[LAK ΔSCF on r²SCAN geometries] m-HfO2(010) with TiN(001) top and bottom electrodes, Hf atom (bonded to 4 O at 2.02 to 2.30 Å, 1 C at 2.06 Å and 1 N at 2.19 Å; bonded to the added C; 2.3 Å into the monoclinic HfO2(010) from the electrode's outer plane) at C on O's site (2.2 Å into the monoclinic HfO2(010) from the electrode's outer plane) in a stack (remark: atoms' shifts narrowly missed their lab check; one small model of the interface; the stack has a lower, rebuilt form; includes a wider rearrangement of the stack; the oxide's binding energies are probably too high): ΔBE (Hf 4f, Fermi-referenced solid minus vacuum-referenced HfF4 gas) = -9.32 eV